compound & case & functional & remark & log10 of the net rate per site in s⁻¹, ignoring competing reactions (150 °C) & log10 of the net rate per site in s⁻¹, ignoring competing reactions (250 °C) & log10 of the net rate per site in s⁻¹, ignoring competing reactions (350 °C) \\
\hline
amorphous SiO2 with 4.1 OH/nm² & reaction O-H* + HfCp(NMe2)3 → O-Hf(C5H5)(NMe2)2* + HNMe2 (HfCp(NMe2)3 = (cyclopentadienyl)tris(dimethylamido)hafnium) at a full inhibitor layer of HCOOH (bound by HCOOH + OH* → CHO2* + H2O; 4.1 per nm²), less one molecule per cell,, 1.45 nm² supercell, gas pressure 10 Pa & transition-state theory on HSE06-D3(BJ)//r2SCAN+rVV10 & not checked against measurements; from a constrained structure, not a true saddle; one patch of a glass that a learned potential made; other bonds change too; the slab has a lower form; with estimated vibrations & 4.1 & 4.1 & 4.0 \\